adsorbed CH$_2$OH on Rh(211) (cyclopentadienyl precoverage 1.7 nm⁻²), cell cross-section 1.78 nm^2 | optB88-vdW//rev-vdW-DF2 (remark: the same calculation in rev-vdW-DF2 missed its lab check on clean surfaces; the search may have missed a lower arrangement of the layer) | formation energy referenced to gas-phase CH$_4$, H$_2$O and H$_2$ 0.63 eV
single H atom bound to the Si-terminated tetragonal WSi$_2$(112) slab already carrying 6.4 I adatoms per nm², cell cross-section 1.24 nm^2 | r2SCAN+rVV10//rev-vdW-DF2 (remark: the same calculation in rev-vdW-DF2 missed its lab check on clean surfaces; the surface itself rearranges) | formation energy referenced to gas-phase H$_2$ -0.31 eV | change in adsorption energy relative to the clean surface (positive = weaker binding) 0.38 eV